| Formula | Space group | System | Theory | Remark | Result |
|---|---|---|---|---|---|
| MeCpH adsorbed on Pt(111) | - | MeCpH: 1-methylcyclopentadiene | detailed balance with unit sticking on rev-vdW-DF2 | this method missed its lab check on binding energies | log10 of the desorption rate constant in s⁻¹ at 200 °C -5.9; log10 of the desorption rate constant in s⁻¹ at 300 °C -1.6; log10 of the desorption rate constant in s⁻¹ at 400 °C 1.4 |
| reduced-density amorphous InGaZnO4 (ρ = 5.24 g cm⁻³) | - | O atom (bonded to 2 Ga and 1 Zn; 3.00 Å from the defect) at an O vacancy holding two H (charge +2; as one H on metal and a hydroxyl; the missing O was bonded to 2 Ga and 1 Zn; nearest metals Ga at 1.7 Å, Ga at 1.9 Å, In at 4.0 Å, Ga at 4.0 Å and Zn at 4.2 Å) | LAK on r2SCAN geometries | such values missed their lab check; a learned potential made the glass | ¹⁷O quadrupolar coupling constant C_Q 4.45 MHz |
| MgNiGe | Pnma | (010) single crystal, in-plane transport perpendicular to [100], fully diffuse surface scattering (p = 0) | r2SCAN + a Boltzmann size-effect model | not checked against measurements; its bulk resistivity comes from a calculation that missed its lab check | line resistivity at 295 K (5 nm CD, aspect ratio 1) 45.1 uOhm cm; line resistivity at 295 K (10 nm CD, aspect ratio 1) 31.1 uOhm cm; line resistivity at 295 K (20 nm CD, aspect ratio 1) 23.9 uOhm cm |
| the product complex of the gas-phase reaction Si(OCH3)3(CH2CH2CH3) + Si(O)(OSiH3)3 → Si(OCH2)(OCH3)2(CH2CH2CH3) + Si(OH)(OSiH3)3 | - | doublet; second reactant: a molecular model of a non-bridging oxygen, which is an Si-O radical; surface modeled: silica | PW6B95-D3(BJ)//ωB97X-D3(BJ) | not checked against measurements | H_rel (298 K, separated reactants as zero) -149.8 kJ/mol |
| reaction of the SiGe model cluster SiH2(GeH3)-GeH3 with two molecules of HF in water that breaks the Si–Ge bond | - | microsolvated by 3 additional H2O, c(preassociated etchant) = 1 mol/L, direct path without an adduct | ωB97M-V/SMD//B3LYP-D4 | this method missed its lab check | electronic energy of the reactant complex relative to the isolated reactants -24.1 kJ/mol; electronic energy of the transition state relative to the separated reactants (Si-F forms, Si-Ge breaks and 5 H transfers) 58.1 kJ/mol; ΔE_el(separated reactants → product complex) -87.0 kJ/mol |
| amorphous In-Ga-Zn-O (In:Ga:Zn = 5:1:3) | - | defect-free | HSE06 ΔSCF on r2SCAN geometries | such values missed their lab check; a learned potential made the glass | change in the mean binding-energy difference O 1s less In 3d (relative to crystalline In2O3, highest of 4 quenched samples) 0.06 eV; 1σ spread of the change in the mean binding energy difference (O 1s − In 3d) across 4 quenched samples 0.06 eV; change in the mean binding-energy difference O 1s less Zn 2p (relative to crystalline ZnO, mean over 4 quenched samples) -0.48 eV; change in the mean binding-energy difference O 1s less Zn 2p (relative to crystalline ZnO, lowest of 4 quenched samples) -0.55 eV; change in the mean binding-energy difference O 1s less Zn 2p (relative to crystalline ZnO, highest of 4 quenched samples) -0.35 eV; 1σ spread of the change in the mean binding energy difference (O 1s − Zn 2p) across 4 quenched samples 0.09 eV |
| gas-phase dissociative electron attachment e⁻ + SnCpCl3 → SnCpCl2 + Cl⁻ | - | - | ωB97M-V//ωB97X-D3(BJ) | not checked against measurements | thermodynamic threshold (T = 0 K) 0.06 eV |
| gas-phase dissociative electron attachment e⁻ + CF3CH2 → CH2=CF2 + F⁻ | - | parent molecule: 2,2,2-trifluoroethyl radical | CCSD(T)//ωB97X-D3(BJ) | not checked against measurements | thermodynamic threshold (T = 0 K) -0.73 eV |
| cubic GaAs | - | barium substituting for gallium (Ba_Ga) | r2SCAN with HSE06 band edges | this method missed its lab check | most positive thermodynamically stable charge state 1 e; lowest stable net charge -1 e |
| polar orthorhombic (Pca21) Hf0.5Zr0.5O2 with Gd on 18.8% of the cation sites and compensating vacancies on 4.69% of the O sites | - | σ = 0, Hf13Zr13Gd6O61 SQS (one configuration), monodomain, direction 1 = longest axis, direction 3 = +P defined from the fluorite structure | DFT (PBEsol) | not checked against measurements; the polar phase is strongly distorted; a more distorted form of the stress-free polar phase is lower | elastic modulus C44 55 GPa; elastic modulus C55 63 GPa; elastic modulus C66 76 GPa |
| Cu | Fm-3m | In on Cu's site at the extrinsic stacking fault on (111) | RPBE on r2SCAN geometries | not checked against measurements | segregation energy at the site closest to the fault plane (negative = bound) -0.039 eV |
| In-doped m-HfO2 (P21/c), 6.25 cat% In, with 1.56% compensating O vacancies | - | zero pressure, one Hf30In2O63 SQS | DFT-LDA | not checked against measurements | shortest pseudocubic lattice parameter 5.061 Å; second-longest pseudocubic lattice parameter 5.140 Å; pseudocubic long-axis length 5.229 Å |
| a-Si3N4 (F: 4.3 nm⁻², NH: 4.3 nm⁻²) | - | reaction F* + aniline → NHPh* + HF, slab cell with a surface area of 1.16 nm² | r2SCAN+rVV10 | its edge-sharing tetrahedra may be unusually reactive; one patch of a glass that a learned potential made; the slab has a lower form | bond distance of the new N-Si bond in the final state 1.73 Å |
| (101) surface of α-cristobalite SiO2 with a single-silanol density of 4.9 nm⁻² | - | etch step (*O)3SnF + HF(g) → (*O)2SnF2···*OH (HF adding across the Sn-O back bond; Sn in place of the reacting Si atom), 1.63 nm² slab model | r2SCAN+rVV10 | not checked against measurements; a lower adsorbed state, with the proton already passed, may exist | adsorption energy of the pre-reaction complex (negative if exothermic) -0.70 eV |
| elementary step SiCl3CH3(ad) → CH3(ad) + SiCl3(ad) on HfSi(210) terminated by Si atoms (axis order b < c < a) | - | - | RPBE//rev-vdW-DF2 | only an estimate, as no saddle converged | transition-state energy relative to the gas-phase reactant 1.58 eV |
| rutile TiO2 | P42/mnm | interstitial H next to interstitial H, charge 0, spin 1, about C1 symmetry, nucleus: O with 3 Ti at 1.89 to 2.04 Å and 1 H at 2.02 Å, 5.73 Å from the atom with the most spin | r2SCAN on HSE06 geometries | - | C_Q(¹⁷O) -1.16 MHz; spin-up minus spin-down electron count in the atom's Voronoi cell 0.010 electrons |